{"compound": "free-standing ZrO₂ slab (parent phase: tetragonal P42/nmc, orientation: (112), cation layers: 8)", "system": "orientation given for a 3.6 × 3.6 × 5.2 Å bulk cell, each surface with 3 NH in place of 3 O per 37 Å²", "method": "HSE06 on r²SCAN+rVV10 geometries", "remark": "not checked against measurements", "surface energy (mean of both faces, relative to the crystal and free NH3 and H2O at 0 K) [J/m2]": 2.65, "energy relative to the bulk monoclinic (P21/c) phase and free NH3 and H2O at 0 K [meV per cation]": 859.5, "energy of the crystal that it was cut from relative to the bulk monoclinic (P21/c) phase [meV per cation]": 95.3, "energy change from the bare film (per O replaced by NH, taking up NH3 and giving off H2O, negative if favorable) [eV]": 0.805}
{"compound": "free-standing HfO₂ slab (parent phase: tetragonal P42/nmc, orientation: (112), cation layers: 8)", "system": "hkl in the 3.6 × 3.6 × 5.2 Å cell setting, 3 H₂O/36 Å² adsorbed on each face", "method": "LDA on r²SCAN+rVV10 geometries", "remark": "the same calculation in r2SCAN+rVV10 missed its lab check; it may have no barrier to the lower form; only metastable", "surface energy (mean of both faces, relative to the crystal and free H2O at 0 K) [J/m2]": -0.40, "energy change from the bare film (per H2O taken up, negative if favorable) [eV]": -1.753}
{"compound": "substrate-free (001) film of beta-Ga₂O₃ (C2/m) made up of 6 cationic layers", "system": "12.2 × 3.0 × 5.8 Å cell setting, 2×1 lateral supercell, uptake of 2 H₂O per 37 Å² of each surface", "method": "r²SCAN+rVV10", "remark": "this method missed its lab check", "surface energy (mean of both faces, relative to the crystal and free H2O at 0 K) [J/m2]": -0.11, "energy change from the bare film (per H2O taken up, negative if favorable) [eV]": -2.304}
{"compound": "(101) Mo₅Si₃ surface", "space_group": "I4/mcm", "system": "outer planes as cut: Mo/Si/Mo/MoSi at depths of 0.0/0.4/0.6/0.8 Å, axes: 9.7 × 9.7 × 4.9 Å", "method": "rev-vdW-DF2", "remark": "not checked against measurements", "surface energy [J/m2]": 2.54}
{"compound": "freestanding Hf₀.₅Zr₀.₅O₂ membrane with (211) faces and 5 cation layers, derived from the antipolar orthorhombic Pbca polymorph", "system": "Miller indices referred to a 10.0 × 5.2 × 5.1 Å cell, alternating Hf and Zr planes, clean surface", "method": "PBEsol on r²SCAN+rVV10 geometries", "remark": "not checked against measurements", "surface energy (mean of both faces) [J/m2]": 1.24, "energy relative to the bulk monoclinic (P21/c) phase [meV per cation]": 391.0, "energy of the crystal that it was cut from relative to the bulk monoclinic (P21/c) phase [meV per cation]": 40.9, "magnitude of the difference between its faces' vacuum levels [eV]": 0.04}
{"compound": "a free-standing (110) film of 3 cation layers cut from rock salt (Fm-3m) MgO", "system": "bare", "method": "one-shot HSE06 on r²SCAN+rVV10 orbitals and geometries", "remark": "not checked against measurements", "surface energy (mean of both faces) [J/m2]": 2.54, "energy relative to the bulk rock salt (Fm-3m) phase [meV per cation]": 1311.9}
{"compound": "MoSi₂", "system": "(5 4 -3) free surface, C11b structure, unreconstructed, vicinal to (110)", "method": "GGA-PBEsol", "remark": "not checked against measurements", "surface energy [J/m2]": 2.61}
{"compound": "(100) slab in vacuum with 4 cation layers cleaved from bulk rock-salt AlN (space group Fm-3m)", "system": "bare surfaces", "method": "r²SCAN+rVV10", "remark": "not checked against measurements", "surface energy (mean of both faces) [J/m2]": 1.81, "energy relative to the bulk wurtzite (P63mc) phase [meV per cation]": 747.0, "energy of the crystal that it was cut from relative to the bulk wurtzite (P63mc) phase [meV per cation]": 289.1, "magnitude of the difference between its faces' vacuum levels [eV]": 0.00}
{"compound": "isolated TiO₂(110) slab of 13 cation layers cleaved from bulk anatase (I41/amd)", "system": "bare surfaces", "method": "PBEsol on r²SCAN+rVV10 geometries", "remark": "not checked against measurements", "surface energy (mean of both faces) [J/m2]": 1.20, "magnitude of the difference between its faces' vacuum levels [eV]": 0.01}
{"compound": "(332) Pb surface", "space_group": "Fm-3m", "system": "stepped surface with (111) terraces, unreconstructed", "method": "r²SCAN+rVV10 on rescaled PBEsol geometries", "remark": "not checked against measurements", "surface energy [J/m2]": 0.49, "observed": "Pb (fcc, Fm-3m): mean surface energy 0.61 J/m² (value for 0 K)"}
{"compound": "free-standing (01-11) film of 6 cation layers cut from hexagonal (P-3m1) La2O3", "system": "Miller indices referred to a 3.9 × 3.9 × 6.1 Å cell, under -2% biaxial strain, clean surfaces", "method": "one-shot HSE06 on r²SCAN+rVV10 orbitals and geometries", "remark": "not checked against measurements", "surface energy (mean of both faces, relative to the equally strained crystal) [J/m2]": 0.64, "energy relative to the bulk hexagonal (P-3m1) phase without strain [meV per cation]": 189, "energy of the equally strained crystal that it was cut from relative to the bulk hexagonal (P-3m1) phase without strain [meV per cation]": 14.3}